First-principles data

crystal  symmetry  case  functional  remark  result
amorphous In₂O₃  -  O atom (bonded to 3 In at 2.02 to 2.12 Å) (the lower in coupling of 2 such), defect-free quenched configuration #6  LAK on r²SCAN geometries  such values missed their lab check; a learned potential made the glass  quadrupole coupling C_Q of ¹⁷O 4.82 MHz
N replacing O, with added H, close to the interface of the a-SiO₂/a-InGaZnO₄ heterostructure, model no. 2  -  1.5 Å deep in a-InGaZnO₄, measured from interface 1  r2SCAN meta-GGA  one site in one model; a metastable level in HSE06; the glass itself may hold the carrier; the passivant doesn't stay bonded at the defect; a nearby site is lower; a lower state of another sort isn't counted; includes a wider rearrangement of the stack; an unsure charge correction; its depth differs with its charge; the same calculation in HSE06 missed its lab check  transition level above valence band of amorphous InGaZnO4 (+5/+4) 1.22 eV; transition level above valence band of amorphous InGaZnO4 (+4/+3) 0.73 eV
TiI* → Ti* + I* on Al-terminated Al₃Ti(110) with 10.7 C/nm² precoverage  -  1.4 nm² surface supercell  rev-vdW-DF2  the layer has a lower arrangement that the search missed; the surface itself rearranges; may include a further rebuilding of the surface  Ti-I distance in the transition state (breaking bond) 3.92 Å; magnitude of the transition state's imaginary frequency (rigid slab) 34 cm-1; zero-point correction to the forward barrier 0.00 eV
α-Al2O3  R-3c  C on Al's site next to Ge on Al's site, charge +1, spin 1/2, about C3 symmetry, nucleus: Al with 6 O at 1.79 to 2.16 Å, 3.14 Å from the atom with the most spin, mean of 3 alike  r²SCAN on HSE06 geometries  the isotropic part lacks core polarization  isotropic ²⁷Al hyperfine coupling a 16.4 MHz; axial ²⁷Al hyperfine coupling b (A∥ = a + 2b) 1.46 MHz
V_O near the a-ZrO₂/a-SiO₂ interface  -  interface 2, depth 2.0 Å into a-ZrO₂, 3 zirconium neighbors  r2SCAN meta-GGA  one site in one model; the glass itself may hold the carrier; a lower structure may be missing; the same calculation in HSE06 missed its lab check  transition level above valence band of amorphous ZrO2 (+2/0) 3.90 eV
amorphous In-Zn mixed oxide with a molar In-to-Zn ratio of 1:5  -  Zn atom (bonded to 4 O at 1.88 to 2.17 Å) (the lower in coupling of 2 such), defect-free quenched configuration #4  r²SCAN with semicore states  such values missed their lab check; a learned potential made the glass  quadrupole coupling C_Q of ⁶⁷Zn -38.2 MHz
amorphous Ga-Zn oxide (Ga:Zn = 1:1)  -  O atom (bonded to 2 Ga and 1 Zn; 3.84 Å from the defect) at interstitial H (charge -1; as H on metal; nearest metals Zn at 1.7 Å, Zn at 1.8 Å, Ga at 3.0 Å, Ga at 3.1 Å and Ga at 3.1 Å)  HSE06 on r²SCAN geometries  such values missed their lab check; a learned potential made the glass; usually not the lowest form at this charge  quadrupole coupling C_Q of ¹⁷O 4.94 MHz
aqueous [Sc(C6H5O7)(H2O)4]  -  distorted pentagonal bipyramidal, singlet, ligand bound by 1 alcohol O and 2 carboxyl O, protonated at carboxyl O; ligand, in any protonation state: citrate  B3LYP-D4/C-PCM with no outer waters  -  highest harmonic wavenumber 3834 cm-1
a-In–Ga–Zn–O with cation ratio In:Ga:Zn = 1:3:6  -  Ga atom (bonded to 4 O; 2.72 Å from the defect) at an O vacancy holding one H (charge -1; as H on metal; the missing O was bonded to 2 Ga and 2 Zn; nearest metals Zn at 1.8 Å, Zn at 2.2 Å, Ga at 2.7 Å, Ga at 3.1 Å and Ga at 3.4 Å)  r2SCAN meta-GGA  such values missed their lab check; a learned potential made the glass; it may ionize in a larger cell; metals trap two of the electrons, and in HSE06 such forms are almost never as stable as charge +1  quadrupole coupling C_Q of ⁷¹Ga -31.7 MHz; field-gradient asymmetry η 0.86
excess Ga atom in non-crystalline Ru₄₆W₂₈N₂₆  -  largest-void insertion with ionic relaxation, mean of the per-site values  r2SCAN meta-GGA  not checked against measurements; a learned potential made the glass; the glass settled further at some sites; an estimate, as the glass settled further at some sites  solution energy (against bulk Ga) -0.11 eV
bare W(110) surface  -  surface W atom (bonded to 10 W, and to Hf of the adsorbate; level with the adsorbate-free surface's top heavy atom; one of 2 alike) beside intact adsorbed HfCp(NMe2)3, surface concentration Γ = 0.88 nm⁻²  r²SCAN ΔSCF on r²SCAN+rVV10 geometries  its lab check passed, but had no case like this; partly dissociated, with a bond stretched by over 18%  core-level W 4f7/2 binding energy (from the Fermi level, calibrated to one measured line) 30.88 eV; core-level W 4f7/2 binding-energy shift (relative to the substrate's own line) -0.51 eV; initial-state part of the W 4f7/2 shift (relative to the substrate's own line) -0.38 eV; final-state (screening) part of the W 4f7/2 shift (relative to the substrate's own line) -0.13 eV
zinc-blende GaAs  F4̄3m  copper incorporated on the gallium sublattice paired with boron incorporated on the gallium sublattice, charge state -2  r2SCAN meta-GGA  -  Bader charge of As (one atom 4.1 Å from the defect's centre) -0.59 e; Bader charge of Ga (one atom 4.4 Å from the defect's centre) 0.65 e; Bader charge of Ga (mean over 2 atoms 4.5 Å from the defect's centre) 0.65 e; Bader charge of Ga (mean over 2 atoms 5.2 Å from the defect's centre) 0.65 e; Bader charge of Ga (mean over 2 atoms 5.3 Å from the defect's centre) 0.65 e